## C4H5ON2I (P-1)
r2SCAN+rVV10 results
dE_g/dP: -58.1 meV/GPa
calculated band gap volume deformation potential: 0.66 eV
calculated logarithmic volume derivative of the minimum direct bandgap: 0.44 eV
bulk modulus B: 11.3 GPa

## NaTlAg2Te2 (P-3m1, #164)
r2SCAN+rVV10 results
conduction-band effective mass parallel to the ab plane: 0.076 mₑ
electron mass parallel to the c-axis: 0.70 mₑ

## EuMnNH2 (P4/mmm, #123)
r²SCAN results
colour parameter L*: 68
CIELAB red-green coordinate a*: -4
b* coordinate in CIELAB colour space: 4
C* value in CIELAB color space: 6

## Sc12Pt6Bi (Im-3, #204)
r²SCAN results
3d-projected local density of states at the Fermi level per eV per scandium atom: 0.65
5d-projected local density of states at the Fermi level per eV per platinum atom: 0.076
6s-projected local density of states at the Fermi level per eV per bismuth atom: 0.017
6p-projected local density of states at the Fermi level per eV per bismuth atom: 0.12

## NaCaPO4 (Cmcm)
r2SCAN shifted to the HSE06 gap results
direct absorption onset at α = 1 μm⁻¹: 7.47 eV
calculated blueshift of the absorption onset from the bandgap: 0.82 eV
direct absorption onset at α = 10 μm⁻¹: 8.49 eV
α_dir(589 nm): 0.00 per μm
ideal PCE at 0.5 μm absorber thickness (direct transitions only): 0.0 %

## Cu3O2F2 (P21/c, #14)
r2SCAN shifted to the HSE06 gap results
direct absorption onset at α = 1 μm⁻¹: 3.70 eV
calculated blueshift of the absorption onset from the bandgap: 0.07 eV
direct absorption onset at α = 10 μm⁻¹: 3.86 eV
α_dir(589 nm): 0.00 per μm
ideal PCE at 0.5 μm absorber thickness (direct transitions only): 0.5 %

## GaMoO4F (P4/nmm, #129)
r2SCAN + spin-orbit coupling results
VB spin splitting: 0.00 meV
VB spin-splitting coefficient α: 0.00 eV Å
conduction-band spin splitting: 0.00 meV
conduction-band spin-splitting coefficient α: 0.00 eV Å

## Ti8Ni3Ag (P4/mmm, #123)
r²SCAN results
plasma energy ħω_p: 2.85 eV
Fermi-surface rms average of v_F: 2.76 ×10⁵ m/s
resistivity–mean free path product (ρλ): 18.0 ×10⁻¹⁶ Ω m²
lowest plasma frequency ω_p: 2.31 eV
plasma frequency along the direction where it is highest: 3.08 eV
ρ_0λ along the best axis: 15.3 ×10⁻¹⁶ Ω m²

## NaSc4F12 (I4/mmm, #139)
HSE06 results
calculated bandgap E_g for a single spin orientation: 9.64 eV

## Cs2InCrF6 (Fm-3m)
r2SCAN+U results
total magnetic moment per atom: 0.00 μB per atom

## Sc2ZnSn2 (P4/mbm)
r²SCAN results
calculated VBM–CBM gap: 0.00 eV

## Ni4Pt3 (Immm, #71)
r²SCAN results
DOS(E_F): 1.02 per eV per atom